Calculated properties

perovskite SrZrO3 with 2 Bi for Sr and 1 Sr vacancy in 8 formula units, lowest arrangement found, stress-free, space group Pm
functional: r2SCAN+rVV10
remark: not checked against measurements
ECoN(Bi): 4.9
largest Bi displacement magnitude u_max from ideal positions: 0.49 Å
average Zr–ligand bond length: 2.095 Å
d_min of Zr bonds: 2.023 Å
ECoN(Zr): 5.9
largest Zr displacement magnitude u_max from ideal positions: 0.13 Å